DFT results

r2SCAN+rVV10//rev-vdW-DF2 gives the surface reaction CH2CHCH2(ads) + O(ads) → CH2CHCH(ads) + OH(ads) on Ir(100) (remark: the same calculation in rev-vdW-DF2 missed its lab check) an activation energy relative to the separately adsorbed reactants of 0.93 eV.